First-principles data

- copper(I) azide [I4$_{1}$/amd]: r2SCAN net magnetization 0.0 Bohr magnetons per atom
- Ti$_{2}$SbTe$_{2}$ [R$\bar{3}$m]: PBE volume per atom 26 Å^3/atom
- NiCuAgF$_{6}$ [R3]: r²SCAN+U largest atomic magnetic moment 1.63 Bohr magnetons, magnetization 0.00 T, E(lowest non-FM order) − E(FM) -190 meV per magnetic atom
- sodium niobate [Fd$\bar{3}$m]: r2SCAN calculated E$_{g}$ 3.1 eV; vs expt.: NaNbO3 (Pbcm): band gap 3.4 eV (photoconductivity)